Calculated properties

compound; system; functional; remark; activation barrier relative to the adsorbed reactant [eV]
the reaction SiOC(CH3)(CHC(CH3)(O))* → acac* + Si* on Rh(111); acac: acetylacetonate; optB88-vdW//rev-vdW-DF2; the same calculation in rev-vdW-DF2 missed its lab check; 0.71